Computed values

The (11-20) surface of Sr2SbBr in R-3m (9.5 Å film) was studied in HSE, where its E_vac − E_VBM equals 4.0 eV.
Within r²SCAN, lead at the indium position (PbIn) in WIr2In in P4/mmm (1 out of 8) is found to have a substitutional energy of 1.7 eV.
Cs2CuBrCl6 in I4/mmm was studied in SG4 (remark: doubtful: it includes the strain energy of another functional's geometry), where its heat of formation equals -1.0 eV atom⁻¹.
FeSnPb2O6 in R3 was studied in rev-vdW-DF2, where its electronic DOS in a window of about ±0.4 eV centered on the Fermi energy equals 0.373 states/eV per atom, its degree of spin polarisation around EF equals -95.48 % and its max. atomic spin moment ms equals 1.710 μ_B.
the (1 1 0) Ta2MoMn surface in P4/mmm (4.4 Å thick) was studied in MACE-MPA-0 (machine-learned potential), where its surface energy per unit area equals 2.4 J/m2.
Within MS-B86bl, the (10-10) RhSn surface in P6_3/mmc (10.1 Å thick) (remark: doubtful) is found to have an electronic DOS in a window of about ±0.2 eV centered on the Fermi energy of 0.311 states/eV per atom.
Neutral lithium at an interstitial site (Li(i)) in Cd2Hg3S3Se2 in Imm2 (30-atom simulation cell) was studied in r²SCAN, where its largest displacement of a host atom equals 0.208 Å.
Within HSE, Ca2Rh3Pt in R-3m is found to have an electronic DOS in a window of about ±0.4 eV centered on the Fermi energy of 0.507 states/eV per atom.
Within mBEEF, LaPdAlGaGe in C2 is found to have an electronic DOS in a window of about ±0.4 eV centered on the Fermi energy of 0.262 states/eV per atom.
Tin at the aluminum position (SnAl) (8-fold site) in Ca3Ag2Al9 in C2/m (1 out of 18) was studied in r²SCAN, where its cell length a equals 13.59 Å, its cell length b equals 10.02 Å, its cell length c equals 4.437 Å, its average nearest-neighbor distance at the 8-coordinate dopant site equals 2.995 Å and its relative change in mean atomic volume equals 1.970 %.
Within GGA-PBEsol, nickel at the gold position (NiAu) (7-fold site) in YScAu2Ge2 in P3m1 (1 out of 8) is found to have a substitutional energy of -0.2 eV.
the (10-10) LaRuZn surface in P-62m (18.0 Å thick) was studied in r²SCAN, where its surface energy per unit area equals 1.1 J/m2.
Mercury at the indium position (HgIn) (site 1 of 2) in In2PbBr6 in R3 (1 out of 8) was studied in HSE, where its computed largest eigenvalue gap in the neighborhood of the Fermi level equals 2.184 eV, its computed gap between the highest occupied and lowest unoccupied levels equals 0.000 eV, its M_tot per cell equals 1 μ_B and its max. atomic spin moment ms equals 0.128 μ_B.
the (1 1 0) Cd2OS surface in Cmc2_1 (3.5 Å thick) was studied in GGA-PBEsol, where its computed Eg^dir equals 1.826 eV.
A substitutional platinum atom (PtAu) (site 2 of 2) in Au in C2/m (1 out of 27) was studied in r²SCAN, where its cell length a equals 5.016 Å, its cell length b equals 2.891 Å, its cell length c equals 7.413 Å, its average nearest-neighbor distance at the 12-coordinate dopant site equals 2.897 Å and its relative change in mean atomic volume equals -0.596 %.
A neutral Ga vacancy (next to 1 As and 3 Sb) in In5Ga2AsSb6 in Cm (42-atom cell) was studied in r²SCAN+D3(BJ) (remark: doubtful: the moment doesn't fit the electron count, so bands are partly filled on this k-mesh), where its M_tot per cell equals 1.454 μ_B and its max. atomic spin moment ms equals 0.179 μ_B.
Fe3Co4Ge2 in P-3m1 was studied in r²SCAN, where its magnetic moment equals 1.6 μ_B/atom.
the (11-20) CsCrTe2 surface in R-3m (4.1 Å thick) was studied in r²SCAN, where its magnetic moment equals 0.8 μ_B/atom.
Neutral antisite indium on the gold sublattice (InAu) in Ba2AuInO4 in P4/mmm (32-atom simulation cell) was studied in r²SCAN, where its mean outward relaxation of the nearest neighbours around the defect equals 0.116 Å and its largest displacement of a host atom equals 0.116 Å.
Within r²SCAN, the (11-20) surface of K6O2Se in P-31m (13.8 Å film) is found to have an electron affinity χ of 0.9 eV.
Within optB88-vdW, a neutral Sr vacancy in Sr2CoCuP2 in P-6m2 (24-atom cell) is found to have an electronic DOS in a window of about ±0.4 eV centered on the Fermi energy of 0.683 states/eV per atom, a degree of spin polarisation around EF of -33.59 % and a max. atomic spin moment ms of 1.223 μ_B.
Hf6Fe5Ni in Immm was studied in GGA-PBEsol, where its electronic DOS in a window of about ±0.4 eV centered on the Fermi energy equals 0.691 states/eV per atom.
Y2Pt6Si in C2/m was studied in PET-MAD-S 1.6 (machine-learned potential) (remark: without LO-TO splitting), where its top zone-centre optical mode equals 428 cm⁻¹.
Within r²SCAN, the (1 0 0) surface of schreibersite (Fe2NiP) (8.9 Å thick) is found to have an average nearest-neighbor distance ⟨dNN⟩ of 2.253 Å, a film thickness (nucleus to nucleus) of 8.957 Å and a smallest interatomic separation of 2.136 Å.
A neutral Au vacancy (site 3 of 3) in Au8Al in C2/m (27-atom cell) was studied in HSE, where its electronic DOS in a window of about ±0.4 eV centered on the Fermi energy equals 0.261 states/eV per atom.
the (1 1 0) Rh2PdZn3 surface in P4/mmm (8.4 Å thick) was studied in GGA-PBEsol, where its surface energy per unit area equals 1.9 J/m2.
Within OFR2, lanthanum at the barium position (LaBa) in Ba2OsInO6 in Fm-3m (1 out of 8) (remark: not the ground state; doubtful: it includes the strain energy of another functional's geometry) is found to have a substitutional energy of -1.1 eV.
Within r²SCAN, bismuth at the copper position (BiCu) in chalcopyrite CuInTe2 (1 out of 8) (remark: doubtful) is found to have a substitutional energy of 2.6 eV.
A film, in (100) orientation, of YRh2B2C (approx. thickness 8 Å, Cu instead of the outermost Rh) was studied in GGA-PBEsol, where its electronic DOS in a window of about ±0.2 eV centered on the Fermi energy equals 0.433 states/eV per atom, its degree of spin polarisation around EF equals 17.09 % and its max. atomic spin moment ms equals 0.031 μ_B.
Within TM, strontium at the yttrium position (SrY) (site 2 of 2) in YPS in Pnma (1 out of 16) is found to have a computed largest eigenvalue gap in the neighborhood of the Fermi level of 0.231 eV and a computed gap between the highest occupied and lowest unoccupied levels of 0.000 eV.
Within rVV10, a sheet of Al2Se5 in C2/m (1 layer) is found to have an effective mass of electrons of 0.32 m_e.
TiTa in Cmmm was studied in EAM (force field), where its average volume per atom equals 18 Å3/atom.